formula; symmetry; system; method; surface energy [J/m^2]
NbSb7F40; P-1; (1-11)-oriented surface; r2SCAN+rVV10; 0.13
A15 Ta3Sn; -; (321)-oriented surface; r2SCAN+rVV10; 2.50
KCdGe; P2_1/c; (011)-oriented surface; r2SCAN meta-GGA; 0.37
HfWO4; P-1; (1-11)-oriented surface; r2SCAN meta-GGA; 1.45
ZrZn; Pm-3m; (211)-oriented surface; r2SCAN meta-GGA; 1.90
Ti6CO2; P-31m; (2-1-12)-oriented surface; r2SCAN meta-GGA; 2.19
α-NbPt3; -; (001)-oriented surface; DFT (PBEsol); 2.11
Ni3InN; Pm-3m; (111) surface, no spin; r2SCAN meta-GGA; 1.47